First-principles data

RuNiGeSi in P4mm by MACE-MPA-0 (machine-learned potential) → bulk modulus 184 GPa
Hf3V2CN4 in R3m by PET-OMat-S (machine-learned potential) → bulk modulus 236 GPa
Mg3CdZn2Se6 in P3m1 by PBE → bulk modulus 48 GPa
rock-salt ZrN in Fm-3m by LDA → bulk modulus 285 GPa; vs experiment: bulk modulus = 248 GPa
Cd3SeTe2 in P3m1 by PBEsol+D3 → bulk modulus 49 GPa
CdPbSe2 in R-3m by PBEsol → bulk modulus 62 GPa
Ga3P2As in Imm2 by r²SCAN → bulk modulus 84 GPa
Li2TaSbO6 in R-3 by PET-OMat-S (machine-learned potential) → bulk modulus 144 GPa
PtAu in R-3m by EAM (force field) → bulk modulus 175 GPa
HfN in Fm-3m, on the lattice of TiN by PBE → bulk modulus 588 GPa; vs experiment: unstrained HfN (rock salt, Fm-3m): bulk modulus = 306 GPa
Mn2CoAgSb2 in R3m by MACE-MPA-0 (machine-learned potential) → bulk modulus 86 GPa
hcp Al in P63/mmc by PBEsol → bulk modulus 80 GPa; vs experiment: Al (Fm-3m): bulk modulus = 70 GPa
CaZnO2 in P-6m2 by PBEsol → bulk modulus 112 GPa
Ta2Cu in P4/mmm by PET-OMat-S (machine-learned potential) → bulk modulus 165 GPa
ordered In0.4Ga0.6Sb in R3m by PET-OMat-S (machine-learned potential) → bulk modulus 40 GPa
TiWO5 in Pmn21 by PET-OMAD-S (machine-learned potential) → bulk modulus 148 GPa